r2SCAN predicts that monoclinic Al$_{12}$Ni$_{7}$Be$_{2}$YNa$_{2}$O$_{36}$ (space group Pm) has a mean atomic volume of 9.2 A^3/atom.
r2SCAN predicts that orthorhombic NiHfH$_{3}$ (space group Cmcm) has an energy required to liberate one H$_{2}$ molecule of 0.52 eV per molecule and a weight fraction released as H$_{2}$ in the first step of 0.70 %.
PBEsol+DMFT at 600 K, paramagnetic gives trigonal Mn$_{2}$N$_{3}$ (space group P$\bar{3}$m1) (double counting: following, bands: pbesol, kelvin: 600) a PM-state E$_{gap}$ (DMFT) of 0.0 eV, a mass renormalisation factor within DMFT of 1.30, a Sommerfeld coefficient γ per formula unit from DMFT of 8.3 mJ/(mol K²), a largest long-lived local moment along one axis in paramagnetic DMFT of 0.30 μ_B and a largest instantaneous local magnetic moment along one axis from DMFT of 1.94 μ_B.
r²SCAN+U predicts that monoclinic NiAl$_{3}$O$_{8}$H$_{4}$ (space group P2$_{1}$) has a mass density of 3.79 g/cm^3 and a ΔE vs. competing phases of 15 meV atom⁻¹.
HSE06 predicts that hexagonal AlInO$_{3}$ (space group P6$_{3}$/mmc) has a mean atomic volume of 10.8 A^3/atom.
r²SCAN+U predicts that monoclinic AlFeO$_{3}$ (space group P2/c) has a formation enthalpy of -2.52 eV per atom.
r2SCAN predicts that orthorhombic CaZrSe$_{3}$ (calcium zirconium selenide) (space group Pnma) has a formation enthalpy of -1.81 eV per atom.
r²SCAN+rVV10 predicts that trigonal TeS$_{2}$ (tellurium disulfide) (space group P$\bar{3}$m1) (NSP calculation) has a mean atomic volume of 24.5 A^3/atom.
r²SCAN+rVV10 gives trigonal CuCr$_{2}$As$_{2}$ (space group P3m1) a mean atomic volume of 16.8 A^3/atom.
r2SCAN gives α-cristobalite GeO2 (space group P41212) a bulk modulus K of 20 GPa. Measurements on GeO2 (rutile, P42/mnm) find a bulk modulus of 265 GPa (single crystal, isothermal, K' assumed 4, diamond anvil cell XRD).
r²SCAN+rVV10 gives FrNdZnPo3 (space group Cmcm) (remark: 4f levels left out) a calculated min. direct gap of 1.11 eV.
r2SCAN predicts that Ba3RuO5 (space group C2/m) has a mass density of 6.57 g/cm^3, a ΔE vs. competing phases of -5 meV atom⁻¹, a cohesive energy of 5.36 eV per atom and a D(E$_{F}$) of 0.13 per eV per atom.
r²SCAN+rVV10 predicts that orthorhombic ZnSbP (space group Pna2$_{1}$) (NSP calculation) has a mean atomic volume of 25.0 A^3/atom.
r²SCAN+U+rVV10 predicts that monoclinic SnCoF$_{7}$ (space group P2$_{1}$) has a mean atomic volume of 11.8 A^3/atom.
r²SCAN+rVV10 predicts that triclinic VIn$_{2}$AsSe$_{6}$ (space group P$\bar{1}$) has a mean atomic volume of 23.9 A^3/atom.
r2SCAN predicts that orthorhombic VCuCaOF$_{6}$ (space group Ima2) has a formation enthalpy of -2.97 eV per atom.